orthorhombic niobium subcarbide (Pnma) by r2SCAN → formation energy -0.59 eV/atom; vs measured: Nb2C (phase not stated): formation enthalpy -45.4 kcal/mol (298 K)
Pnma Ni2Si(100) on Im-3m W(110), fit 2 by r2SCAN+rVV10 → work of separation 4.80 J/m², shortest distance across 2.35 Å, contact potential -0.393 eV
Fm-3m Au(111) on Pm-3m K3AuO(110) by r2SCAN+rVV10 with HSE06 band edges (remark: this method failed a lab check: a barrier's change between two metals on one substrate) → electron barrier 0.903 eV, hole barrier 0.505 eV
BaAu2P4 (001) [Fddd]/InF3 (01-12) [R-3c] junction by r2SCAN+rVV10 → work of separation 0.655 J/m², shortest distance across 1.67 Å, interface dipole -0.0355 eV
NaBr (110) [Fm-3m]/Nd2O2Te (103) [I4/mmm] junction by r2SCAN+rVV10 with HSE06 band edges (remark: 4f levels left out) → valence offset (film less substrate) -2.83 eV, conduction offset (film less substrate) 0.331 eV
Mg3Sb2 (0001) [P-3m1]/GaAs (111)B [F-43m] junction, fit 2 by r2SCAN+rVV10 with HSE06 band edges → valence offset (film less substrate) -0.368 eV, conduction offset (film less substrate) -1.16 eV
Pnma Ca3SiO(110) on R-3m YOF(0001) by r2SCAN+rVV10 → work of separation 0.605 J/m², shortest distance across 2.28 Å, interface dipole 0.641 eV
Th (111) [Fm-3m]/SiC2N4 (111) [Pn-3m] junction by r2SCAN+rVV10 → shortest distance across 2.49 Å